First-principles data

At the r2SCAN+rVV10 level, rhombohedral I$_{2}$Lu$_{2}$Si (space group R$\bar{3}$m) shows a barrier to sliding of 1.17 meV/Å².
According to r2SCAN+rVV10, orthorhombic zirconium tetrabromide (space group Pca2$_{1}$) has a calculated band gap of 3.1 eV.
At the r2SCAN+rVV10 level, the (110) surface of tetragonal thorium nickel silicide (ThNiSi) (space group I4$_{1}$md) (non-spin-polarized) shows a surface energy of 1.8 J/m2.
According to r2SCAN, monoclinic CsCu$_{5}$Se$_{2}$Te (space group Pm) has a density of 6.71 g/cm³, a cohesive energy of 3.38 eV/atom and a states at Fermi level of 0.016 per eV per atom.
According to r2SCAN, orthorhombic dysprosium ruthenium silicide (DyRuSi) (space group Pnma) (remark: 4f moments left out) has a net moment of 0.0 μB/atom.
At the the study of doping limits (r2SCAN+rVV10, against HSE06's band edges) level, Au3NbSe4 (space group P-43m) shows a n-type doping limit below the conduction-band bottom of 0.85 eV, a p-type doping limit above the valence-band top of -0.58 eV and a lower doping limit of -0.58 eV.
According to LDA (charged gate), H|Ge2|CN with 14.5×10¹² holes per cm² has a Stark shift of the gap of -28 meV.
According to r2SCAN, rhombohedral strontium magnesium rhenium oxide (Sr$_{4}$MgRe$_{2}$O$_{12}$) (space group R$\bar{3}$m) has a calculated band gap of 2.2 eV.
At the r2SCAN level, tetragonal hafnium copper silicide (HfCu$_{2}$Si$_{2}$) (space group I4/mmm) shows a volume of 14 Å³/atom.
According to PBE, hexagonal Ba-Cu compound BaCu$_{2}$ (space group P6/mmm) has a net moment of 0.0 μB/atom.
At the r2SCAN-D4 level, CHI3 shows a lattice energy of 75.4 kJ/mol and a molar volume of 89.7 cm³/mol.
According to r2SCAN+rVV10, trigonal hafnium tin sulfide (HfSnS$_{4}$) (space group P$\bar{3}$m1) has a calculated band gap of 1.4 eV.